MgO, Mn_Mg, neutral defect with 5 unpaired electrons / HSE06 (partly with r²SCAN force constants) + T-matrix (remark: not checked against measurements; leaves out scattering by the defect's spin or reorientation) / lowest resonance frequency in phonon scattering from the phase shifts, including broad resonances: 6.2 THz
zinc-blende BN, Mg_B, defect charge of -1 / HSE06 (partly with r²SCAN force constants) + T-matrix (remark: not checked against measurements; the defect's scattering is probably a little low; a charged defect's resonance can depend on the cell's size) / lowest resonance frequency in phonon scattering from the phase shifts, including broad resonances: 9.6 THz
Si, C_i, charge state +1, 1 unpaired electron / PBEsol (partly with r²SCAN force constants) + T-matrix (remark: not checked against measurements; leaves out scattering by the defect's spin or reorientation; from a small supercell, whose images affect the defect strongly) / lowest resonance frequency in phonon scattering from the phase shifts, including broad resonances: 2.3 THz
4H-SiC [P63mc], Mg on C's site, 4H polytype, quasi-cubic (k) C site, charge +2, 2 unpaired electrons, Mg relaxed off the site / HSE06 (partly with r²SCAN force constants) + T-matrix (remark: not checked against measurements; the defect's scattering is probably a little low; a charged defect's resonance can depend on the cell's size; leaves out scattering by the defect's spin or reorientation; from a small supercell, whose images affect the defect strongly) / lowest resonance frequency in phonon scattering from the phase shifts, including broad resonances: 3.4 THz
β-Si3N4 [P6_3/m], B_i, defect charge of +1 / PBEsol (partly with r²SCAN force constants) + T-matrix (remark: not checked against measurements; the defect's scattering is probably a little low; a charged defect's resonance can depend on the cell's size; this method makes the pure crystal's conductivity far too high) / lowest resonance frequency in phonon scattering from the phase shifts, including broad resonances: 4.3 THz
α-Al2O3, Ca_Al, defect charge of -1 / HSE06 (partly with r²SCAN force constants) + T-matrix (remark: not checked against measurements; the defect's scattering is probably a little low; a charged defect's resonance can depend on the cell's size) / lowest resonance frequency in phonon scattering from the phase shifts, including broad resonances: 5.3 THz
diamond (C), Cr_C, charge state -1, 1 unpaired electron / r²SCAN + T-matrix (remark: not checked against measurements; leaves out scattering by the defect's spin or reorientation; rough, as its electronic state depends on the k-points) / lowest resonance frequency in phonon scattering from the phase shifts, including broad resonances: 7.6 THz
cubic BAs, In_B, uncharged / r²SCAN + T-matrix (remark: not checked against measurements) / lowest resonance frequency in phonon scattering from the phase shifts, including broad resonances: 2.9 THz
rhombohedral ZnInGaO4 [R3m], As_Ga, ordered cell, defect charge +2 / HSE06 (partly with r²SCAN force constants) + T-matrix (remark: not checked against measurements; the defect's scattering is probably a little low; a charged defect's resonance can depend on the cell's size; the real, disordered material conducts heat much less well) / lowest resonance frequency in phonon scattering from the phase shifts, including broad resonances: 5.0 THz